Sr3La3YTe8 [R-3m] | r²SCAN+rVV10 | absolute value of eQV_zz/h at the lanthanum nucleus 5.84 MHz | highest-frequency La NQR line 1.17 MHz | electric field gradient Vzz at Y -0.35 ×10²¹ V/m² | η of the EFG at Y 0.00